Simulation summary

| formula | symmetry | case | method | remark | ΔE_f [eV] |
|---|---|---|---|---|---|
| Cl₃IPdRb₂ | Amm2, orthorhombic | neutral missing Cl atom (v_Cl) (site 1 of 2), 28-atom cell, from the pure elements | PBEsol | - | 2.52 |
| Hf₂Sb₃Sn | P4̄m2, tetragonal | neutral missing Sb atom (v_Sb) (8-fold site), 24-atom cell, from the pure elements | r2SCAN | - | 0.57 |
| MoSSe₃W | P2₁/m, monoclinic | neutral S-on-W antisite defect (S_W), 24-atom cell, from the pure elements | PET-OMat-S+D3(BJ) (machine-learned potential) | - | 4.48 |
| CaP₂Pd₂ | P2/m, monoclinic | neutral missing Ca atom (v_Ca), 30-atom cell, from the pure elements | HSE06 | doubtful: it includes the strain energy of another functional's geometry | 3.02 |
| Ca2Cu3AlGe4 | P-4m2 | neutral Ca vacancy, 30-atom cell, from the pure elements | MACE-MPA-0 (machine-learned potential) | - | 2.85 |
| Cu₃Ga₄InY₂ | P4̄m2, tetragonal | neutral Cu self-interstitial (Cuᵢ), 30-atom cell, from the pure elements | r²SCAN+SOC | doubtful: it includes the strain energy of another functional's geometry | 1.40 |
| Al₇NiTi₄ | Immm, orthorhombic | neutral missing Al atom (v_Al) (next to 6 Al, 2 Ni and 4 Ti), 36-atom cell, from the pure elements | HSE06 | doubtful: it includes the strain energy of another functional's geometry | 2.94 |
| BaGaIrO₆ | P312, trigonal | neutral H at an interstitial site (Hᵢ), 27-atom cell, from the pure elements | PBEsol | - | -1.41 |
| F₆KMnRb | F4̄3m, cubic | neutral missing K atom (v_K), 36-atom cell, from the pure elements | r2SCAN | - | 7.11 |
| Sc4Ru3In | P4/mmm | neutral Ru vacancy (site 2 of 3), 32-atom cell, from the pure elements | PBEsol | - | 0.96 |
| Zr5BSn3 | P63/mcm | neutral Zr vacancy (17-fold site), 36-atom cell, from the pure elements | r²SCAN-L | doubtful: it includes the strain energy of another functional's geometry | 4.20 |
| Al₃As₄In₄Sb₃ | R3m, rhombohedral | neutral missing As atom (v_As) (site 1 of 4), 42-atom cell, from the pure elements | r2SCAN | doubtful | 2.46 |
| HfSn2S6 | P-3m1 | neutral Hf vacancy, 36-atom cell, from the pure elements | rev-vdW-DF2 | - | 8.93 |
| Ir₄Nb₅Zn | P4/mmm, tetragonal | neutral missing Ir atom (v_Ir) (site 2 of 2), 40-atom cell, from the pure elements | PET-OMat-S (machine-learned potential) | - | 2.81 |
| CuGa₆Pd₅ | C2/m, monoclinic | neutral missing Ga atom (v_Ga) (8-fold site), 36-atom cell, from the pure elements | r2SCAN | - | 0.01 |
| MgCd4HgS6 | Cm | neutral S vacancy (site 4 of 6), 36-atom cell, from the pure elements | PBEsol | - | 2.13 |